At the ωB97M-V//ωB97X-D3(BJ) level, the gas-phase dissociation InF3(NHMe2)⁺ (in loosely held pieces) → InF2(NHMe2)⁺ + F (remark: not checked against measurements) shows a ΔE_diss(0 K) of 2.83 eV.
According to ωB97M-V//ωB97X-D3(BJ), the gas-phase dissociation HNEtMe⁺ → C2H5 + NHMe⁺ (rearranged) (parent molecule: ethylmethylamine) (remark: not checked against measurements) has a ΔE_diss(0 K) of 1.33 eV.